Compound  Case  Theory  Remark  Eth (thermochemical, 0 K) [eV]
gas-phase dissociative electron attachment e⁻ + MoCl(PMe3) → Mo(PMe3)⁻ + Cl  -  ωB97M-V//ωB97X-D3(BJ)  not checked against measurements  4.86
gas-phase dissociative electron attachment e⁻ + GaMe2(Me-amd) → GaMe(Me-amd)⁻ + CH3  Me-amd: N,N'-dimethylacetamidinato  r2SCAN-D4//ωB97X-D3(BJ)  not checked against measurements  2.28
dissociative electron attachment to gas-phase SnF3I yielding F⁻ and SnF2I  -  PBE0-D3(BJ)//ωB97X-D3(BJ)  not checked against measurements  1.13
gas-phase electron-impact dissociative ionization e + S2F2 → SF⁺ + SF + 2e  parent molecule: disulfur difluoride  r2SCAN-D4//ωB97X-D3(BJ)  not checked against measurements  13.56
gas-phase dissociative electron attachment e⁻ + SiMe3(O2CH) → SiMe2(O2CH)⁻ (rearranged) + CH3  -  B2GP-PLYP-D3(BJ)//ωB97X-D3(BJ)  not checked against measurements  2.48
gas-phase DEA channel GeH3(SiH3) + e⁻ → GeH3 + SiH3⁻  -  B2GP-PLYP-D3(BJ)//ωB97X-D3(BJ)  not checked against measurements  1.87
gas-phase dissociative ionization e⁻ + MoOCl(OiPr) → MoCl(OiPr) + O⁺ + 2 e⁻  -  ωB97M-V//ωB97X-D3(BJ)  not checked against measurements  20.42
gas-phase electron-impact dissociative ionization e + SeCl(NH2) → SeCl⁺ + NH2 + 2e  -  CCSD(T)//ωB97X-D3(BJ)  not checked against measurements  11.92
gas-phase dissociative ionization e⁻ + GeH(NMe2)2 → GeH(NMe2)⁺ + NMe2 + 2 e⁻  -  PBE0-D3(BJ)//ωB97X-D3(BJ)  not checked against measurements  9.50
the gas-phase dissociative ionization e⁻ + NiCl(OH) → Ni(OH)⁺ + Cl + 2 e⁻  -  B2GP-PLYP-D3(BJ)//ωB97X-D3(BJ)  not checked against measurements  12.58
gas-phase ion-pair dissociation e⁻ + TeO2Br → TeOBr⁺ + O⁻ + e⁻  -  r2SCAN-D4//ωB97X-D3(BJ)  not checked against measurements  10.18
the gas-phase dissociative electron attachment e⁻ + GeMe(OMe)2 → GeMe(OMe) + OCH3⁻  -  B2GP-PLYP-D3(BJ)//ωB97X-D3(BJ)  not checked against measurements  0.68
the gas-phase dissociative ionization e⁻ + Mo(NMe2)3 → Mo(NMe2)2 + NMe2⁺ + 2 e⁻  -  ωB97M-V//ωB97X-D3(BJ)  not checked against measurements; a ground state's spin is unsure; the ion is taken intact, though it has a lower isomer  11.96
gas-phase ion-pair dissociation e⁻ + TaCl3I → TaCl2I⁺ + Cl⁻ + e⁻  -  CCSD(T)//ωB97X-D3(BJ)  not checked against measurements  8.15
the gas-phase dissociative electron attachment e⁻ + AsHEt → AsH + C2H5⁻  -  B2GP-PLYP-D3(BJ)//ωB97X-D3(BJ)  not checked against measurements  2.68
gas-phase DEA channel AlH(CF3) + e⁻ → AlH + CF3⁻  -  B2GP-PLYP-D3(BJ)//ωB97X-D3(BJ)  not checked against measurements  0.22